Computed values

According to r2SCAN+rVV10, one Kr atom in HfSiO4 (amorphous) (at the migration bottleneck of one glass model, inside a ring with 2 Hf, 5 Si and 7 O members, centred 2.26 Å from the nearest atom before gas insertion, tightest contact 2.74 Å from guest Kr to host O) (remark: a learned potential made the glass) has a length of the hop over the barrier of 4.0 Å, a largest net move of an atom of the glass in the hop over the barrier of 0.4 Å, a barrier of that single hop from its shallower side (at coarser settings) of 0.83 eV and a barrier of that single hop from its deeper side (at coarser settings) of 0.85 eV.
According to DFT (r2SCAN), P21/c HfO2 co-doped with 12.5% Al and 6.25% Si on the cation sublattice, charge-compensated by vacancies on 3.12% of O sites (stress-free, Hf26Al4Si2O62 SQS supercell, one configuration) has a mean static permittivity (at fixed strain) of 17.0, a lowest principal static permittivity (at fixed strain) of 15.2, a middle principal static permittivity (at fixed strain) of 17.5 and a highest principal static permittivity (at fixed strain) of 18.4.
At the ωB97M-V/C-PCM//B3LYP-D4 level, the aqueous cleavage of the Si-O bond of Si(OH)F2-OSiH3 (a cluster model of SiO2) by water (helped by NH4⁺) (3 additional explicit water molecules, 1 M etchant, associative mechanism) (remark: this method missed its lab check) shows a Gibbs energy barrier at 25 °C (largest rise from the reactants or any minimum reached first) of 57.8 kJ/mol and a log10 of the Eyring rate per bond in s⁻¹ (25 °C, 1 mol/L of etchant) of 2.7.
According to DFT (r2SCAN), an In atom (with a share of the trapped electrons; neighbours O at 2.06, 2.22, 2.23, 2.29 and 2.53 Å; nearest metal In at 2.82 Å; 2.01 Å from the defect) at an O vacancy (charge 0; the missing O was bonded to 3 In and 1 Ga; nearest metals In at 1.9 Å, In at 2.0 Å, In at 2.5 Å, Ga at 2.5 Å and Ga at 2.9 Å) in a-InGaZnO4 (remark: not checked against measurements; a learned potential made the glass; with the core hole its sign may differ) has an initial-state In 1s binding-energy shift (relative to its element's mean in the defect-free film) of 0.37 eV and an initial-state In 1s binding-energy shift (relative to the same atom without the defect) of 0.26 eV.